First-principles data

- CoTaTi (space group #46): r²SCAN+SOC DOS within ~0.4 eV of EF 1.111 states/eV per atom, enthalpy of mixing ΔH_mix from the I4/mcm end members Ta2Co and Ti2Co 21.93 meV per atom
- C2KPdRb (space group #156): DFT-LDA mean atomic volume 23.2 Å³ per atom
- CdSe3TeZn3 (space group #156), +1.5% strain applied along the [11-20] axis: B1WC computed bandgap energy 0.63 eV
- MgPd2Ti (space group #225): SevenNet-0 (machine-learned potential) bulk modulus B0 120 GPa
- AsBiPSbSc4 (space group #10): r2SCAN meta-GGA average distance between Sb and its 6 nearest neighbours 2.923 Å, average distance between Bi and its 6 nearest neighbours 2.977 Å
- wurtz-stannite Ag2CdS4Si, (010) biaxial strain, ε = -2.4%: MACE-MPA-0+D3(BJ) (machine-learned potential) mean atomic volume 21.6 Å³ per atom
- OSiZr3 (space group #63): MACE-MPA-0 (machine-learned potential) Hill shear modulus 82.81 GPa, Hill Young's modulus EH 210.4 GPa, ν_VRH 0.270, vL (polycrystal) 6.447 km s⁻¹, speed of sound (shear waves, polycrystal) 3.618 km s⁻¹, Debye temperature ΘD from the average sound velocity 469.1 K
- AuInTeSe (space group P1): PET-OMAD-S (machine-learned potential) E_form -0.18 eV atom⁻¹